DFT results

## a C dangling bond (backed by three Si, a C adatom on the hollow site) near the interface of SiO2 on the polar faces of 4H-SiC (model 3), 0.5 Å into the amorphous SiO2 from interface 1, the Si face, (0001), of 4H-SiC against SiO2, total charge 0, reaction: C• + H2 → C-H + H
r2SCAN results
remark: one path at one site in one model; the products have a lower arrangement; the same calculation in HSE06 missed its lab check
final-state energy relative to the isolated neutral dangling bond and gas-phase H$_{2}$: 0.07 eV